Within r²SCAN, Sb substituting for Si in atomic layer 1 (site 1, coordinated by 3 Ti, 2 Ge and 1 Si) in sample 3 of an amorphous Ti0.62(Si,Ge)0.38 contact on Si0.5Ge0.5 is found to have an excess volume introduced by the dopant of 6.94 Å^3, a residual energy following removal of the dopant impurity of 0.00040 eV and an absolute residual ΔV after dopant removal of 0.069 Å^3. the As dopant occupying Si site 6 in the amorphous Ti0.50Si0.50 contact film on Si (wide sample 3, neighboring atoms: 7 Ti and 2 Si) was studied in r²SCAN, where its excess volume introduced by the dopant equals 2.60 Å^3, its residual energy following removal of the dopant impurity equals 0.0013 eV and its absolute residual ΔV after dopant removal equals 0.15 Å^3. Within r²SCAN, the P dopant occupying Si site 1 in layer 2 of an amorphous Ti0.50(Si,Ge)0.50 contact to Si0.5Ge0.5 (2 Ge and 2 Si nearest neighbors, sample 15) is found to have an excess volume introduced by the dopant of 0.0874 Å^3, a residual energy following removal of the dopant impurity of 0.00077 eV and an absolute residual ΔV after dopant removal of 0.10 Å^3. the Se-for-Si substitution in layer 1 of wide a-Ti0.50Si0.50/Si interface sample 4 (site 3, NN: 3 Ti + 3 Si) was studied in r²SCAN, where its excess volume introduced by the dopant equals 0.607 Å^3, its residual energy following removal of the dopant impurity equals 0.00067 eV and its absolute residual ΔV after dopant removal equals 0.44 Å^3. the S dopant occupying Si site 10 in the amorphous Ti0.50Si0.50 contact film on Si (wide sample 6, neighboring atoms: 5 Ti and 3 Si) was studied in r²SCAN, where its excess volume introduced by the dopant equals 4.57 Å^3, its residual energy following removal of the dopant impurity equals 0.00076 eV and its absolute residual ΔV after dopant removal equals 0.10 Å^3. Within r²SCAN, the sulfur dopant occupying the silicon position next to 3 Ge and 1 Si (site 1) within amorphous Ti0.50(Si,Ge)0.50 in contact with Si0.5Ge0.5 (wide sample 6) is found to have an excess volume introduced by the dopant of 6.61 Å^3, a residual energy following removal of the dopant impurity of 0.00036 eV and an absolute residual ΔV after dopant removal of 0.22 Å^3. the As dopant occupying Si site 2 in layer 4 of an amorphous Ti0.50(Si,Ge)0.50 contact to Si0.5Ge0.5 (1 Ge and 3 Si nearest neighbors, sample 9) was studied in r²SCAN, where its excess volume introduced by the dopant equals 8.56 Å^3, its residual energy following removal of the dopant impurity equals 0.0033 eV and its absolute residual ΔV after dopant removal equals 0.81 Å^3. Sn_Si at the a-Ti0.50Si0.50/Si contact (sample 9, plane 2, site 4, neighbours: 2 Ti, 4 Si) was studied in r²SCAN, where its excess volume introduced by the dopant equals 7.26 Å^3, its residual energy following removal of the dopant impurity equals 0.25 eV and its absolute residual ΔV after dopant removal equals 3.4 Å^3. the P-on-Si defect in atomic layer 4 (site 1, next to 4 Si atoms) of the Si/amorphous Ti0.50Si0.50 junction, sample 3 was studied in r²SCAN, where its excess volume introduced by the dopant equals 2.66 Å^3, its residual energy following removal of the dopant impurity equals 0.0016 eV and its absolute residual ΔV after dopant removal equals 0.014 Å^3. Se_Ge at the a-Ti0.62(Si,Ge)0.38/Si0.5Ge0.5 interface (layer 3, site 3, neighbors: 1 Ti + 1 Ge + 2 Si, sample 3) was studied in r²SCAN, where its excess volume introduced by the dopant equals 0.783 Å^3, its residual energy following removal of the dopant impurity equals 0.00025 eV and its absolute residual ΔV after dopant removal equals 0.21 Å^3. Within r²SCAN, Ga_Si at the a-Ti0.50Si0.50/Si contact (sample 7, plane 2, site 2, neighbours: 1 Ti, 4 Si) is found to have an excess volume introduced by the dopant of -1.24 Å^3, a residual energy following removal of the dopant impurity of 0.0011 eV and an absolute residual ΔV after dopant removal of 0.18 Å^3. the B-on-Si defect in atomic layer 3 (site 1, next to 4 Si atoms) of the Si/amorphous Ti0.50Si0.50 junction, sample 26 was studied in r²SCAN, where its excess volume introduced by the dopant equals -11.6 Å^3, its residual energy following removal of the dopant impurity equals 0.0014 eV and its absolute residual ΔV after dopant removal equals 0.36 Å^3.